Crystal  Symmetry  Case  Theory  Remark  Result
monoclinic HfMo₂CrN₄  #6  neutral N vacancy (V_N) (site 4 of 8), 32-atom supercell  DFT-r2SCAN  -  average DOS within approximately ±0.4 eV of the Fermi level 0.317 states/eV per atom; DOS spin polarization near E_F -1.12 %; M_tot per cell 0.137 μ_B; highest spin magnetic moment among all atomic sites 2.367 μ_B
NaCl-type magnesium selenide  -  Ag substitutional on Mg (Ag_Mg), on 1 of 27 sublattice sites  DFT-r2SCAN  -  unit-cell parameter a 5.477 Å; average of the 6 shortest interatomic distances from the doping site 2.784 Å; atomic volume change ΔΩ/Ω_0 0.242 %
hexagonal Nb₂Co₃Al  #194  (101̄0) surface, film thickness 4.2 Å  DFT-PBEsol  -  work function φ 4.13 eV
PtAl4Si  R-3m  (10-10) surface, 7.3 Å film  optB88-vdW  -  work function φ 4.55 eV
orthorhombic Co₃Ni  #59  (100) surface, film thickness 11.9 Å  optB88-vdW  -  work function φ 4.88 eV
hexagonal Ta₂NbVN₄  #187  B substitutional on N (B_N) (next to 3 Ta and 3 V), on 1 of 16 sublattice sites  DFT-r2SCAN  doubtful: the moment doesn't fit the electron count, so bands are partly filled on this k-mesh  M_tot per cell 0.592 μ_B; highest spin magnetic moment among all atomic sites 0.107 μ_B
tetragonal TiNb₂Sn  #131  Ta substitutional on Nb (Ta_Nb), on 1 of 16 sublattice sites  DFT-r2SCAN  -  average DOS within approximately ±0.4 eV of the Fermi level 1.170 states/eV per atom
monoclinic Zr₃W₃C₅  #8  -  revTPSS  -  average DOS within approximately ±0.4 eV of the Fermi level 0.375 states/eV per atom
trigonal BaYPt₂P₂  #164  (112̄0) surface, film thickness 4.1 Å  r²SCAN+D3(BJ)-ATM+SOC  -  work function φ 3.36 eV
PdAu4Ag4  I4/mmm  -  DFT-HSE06  -  computed electronic band gap 0.00 eV
tetragonal Mg₂TaPd₉  #123  Zn substitutional on Mg (Zn_Mg), on 1 of 8 sublattice sites  DFT-HSE06  -  substitutional energy 0.63 eV
tetragonal SrHfIr₂Al  #119  neutral Ir vacancy (V_Ir), relative to the pure elements, supercell of 25 atoms  GAM  doubtful: it includes the strain energy of another functional's geometry  E_f 2.22 eV